Computed values

SG4 gives a neutral ruthenium-site vacancy in La$_2$RuSi (R3m) (supercell of 28 atoms) (remark: doubtful: the average over energy may be far from the value at the Fermi level itself, and can even change the other way) a density of states within about 0.4 eV of the Fermi level of 1.113 states/eV per atom.
DFT-r2SCAN gives VWMo$_2$Si$_8$(010) surface (Cmm2) (3.9 Å thick) a work function of 4.5 eV.
MS-PBEl predicts that Sc$_2$Pd$_2$Pb (P4/mbm) has a density of states within about 0.4 eV of the Fermi level of 0.518 states/eV per atom.
SCAN+rVV10 predicts that the (11-20) surface of La2GaTe (R-3m) (10.8 Å film) has a work function of 2.7 eV.
DFT-PBEsol gives RbKCu$_2$H$_4$ (F$\bar{4}$3m) a volume of 14 Å³ per atom.
HSE06+D3(BJ) predicts that Sn substituting for As in Sb2AsS2 (C2/m) (1 in 6) (remark: doubtful: it includes the strain energy of another functional's geometry) has a substitution energy of 0.8 eV.
DFT-r2SCAN predicts that NiCuZnAl (P4mm) has a volume of 12 Å³ per atom.
DFT-PBEsol gives Sr$_4$AlGaTe$_8$ (Pm) a formation energy of -1.1 eV per atom.